DFT results

[DFT (r2SCAN)] Au1 Nb2 [#67]: density = 11.91 g/cm³, cohesive energy = 5.50 eV/atom, states at Fermi level = 0.869 per eV per atom
[DFT (r2SCAN)] Bi1 Hf1 Ta1 [#129]: bulk modulus = 44 GPa